Within r2SCAN+rVV10, a loss peak (mostly the N-C stretch of CH3 bonded to N) in the infrared difference spectrum (after less before, reacting groups only, field normal to the surface, 20 cm-1 line width) of the step O-Hf(NEtMe)(OH)2* + H2O → O-Hf(OH)3* + HNEtMe (earlier: Hf(NEtMe)4 binds at O-H and loses NEtMe as HNEtMe, then H2O replaces the grafted group's NEtMe with OH, releasing HNEtMe (twice)) on α-cristobalite SiO2(101) with 4.9 single silanols per nm² (1.6 nm² cell) (remark: not checked against measurements; the product may have lower forms) is found to have a lost infrared intensity, normalised to one cell and quoted for a single line of matching height of 99 km/mol.